Computed values

* CoCp(CO)2 adsorbed on Co/Si-terminated CoSi(100) precovered with 1.9 (Cp) per nm², 1.56 nm² cell: rev-vdW-DF2 (remark: an adsorbed state may be short-lived) shortest bond from adsorbate Co to surface Si 2.32 Å, shortest bond from adsorbate Co to surface Co 2.59 Å, shortest bond from adsorbate C to surface Co 1.84 Å, shortest bond from adsorbate C to surface Si 2.13 Å, shortest bond from adsorbate O to surface Co 2.08 Å, longest Co-C bond length within the adsorbate 2.14 Å
* Co(iPr-amd)2 adsorbed on Si-terminated CoSi2(111) precovered with 6.1 H per nm², 1.49 nm² cell, iPr-amd: N,N'-diisopropylacetamidinate: rev-vdW-DF2 shortest bond from adsorbate Co to surface Si 2.34 Å, shortest bond from adsorbate Co to surface Co 2.46 Å, shortest bond from adsorbate N to surface Si 1.89 Å, longest C-C bond length within the adsorbate 1.54 Å, longest C-N bond length within the adsorbate 1.50 Å, longest Co-N bond length within the adsorbate 2.23 Å